Within r2SCAN+rVV10, Hf3Se5 [P31m] is found to have a maximum local magnetic moment of 0.09 μB, a μ_0M of 0.06 T and a magnitude of the spin polarisation of the Fermi-level density of states of 13 %.

Within HSE06+D3, orthorhombic Al1 Bi1 Se3 [Ama2] is found to have a theoretical bandgap energy of 2.15 eV.